First-principles data

In2Si2Te3S3 (space group Cm) | SevenNet-l3i5+D3(BJ) (machine-learned potential) | volume per atom 25.9 A^3/atom
Pt5Pd (space group Cmmm) | MACE-MPA-0 (machine-learned potential) (remark: without LO-TO splitting) | ω_max(Γ) 189 cm⁻¹